Computed values

alpha-quartz-type BeF$_{2}$(0001) surface, film 7.0 angstroms in thickness by PBEsol -> electron affinity 2.62 eV